Simulation summary

formula  system  functional  remark  result
V_W near the a-Al2O3/1L-WSe2 interface  3.2 Å inside the 1L-WSe2 from interface 2, site with 6 bonds to Se  HSE06+D3(BJ)  one site in one model; the carrier is trapped on other atoms nearby; this method missed its lab check  transition level above valence band of monolayer WSe2 (0/-1) 0.51 eV; transition level below conduction band of monolayer WSe2 (0/-1) 1.24 eV; transition level above valence band of amorphous Al2O3 (0/-1) 2.70 eV; transition level below conduction band of amorphous Al2O3 (0/-1) 2.74 eV
extra hydrogen atom in an interstitial position near the boundary between HfO2 (amorphous) and WSe2 (monolayer)  at a depth of 0.3 Å inside the single-layer WSe2 measured from interface 1, with 1 O bond(s) in the +1 charge state and 1 Hf bond(s) in the -1 charge state  TASK  one site in one model; one charge is only metastable; the same calculation in HSE06 missed its lab check  transition level above valence band of monolayer WSe2 (+1/0) 3.18 eV; transition level above valence band of monolayer WSe2 (+1/-1) 1.60 eV